An O atom (bonded to 1 In, 1 Ga and 1 Zn; 2.84 Å from the defect) at interstitial H (charge -1; as H on metal; nearest metals In at 1.8 Å, In at 2.0 Å, In at 3.3 Å, Zn at 3.4 Å and Ga at 3.4 Å) in a-InGaZnO4 (low density, 5.53 g/cc) was studied in LAK on r²SCAN geometries (remark: such values missed their lab check; a learned potential made the glass; usually not the lowest form at this charge), where its C_Q(¹⁷O) equals 4.23 MHz.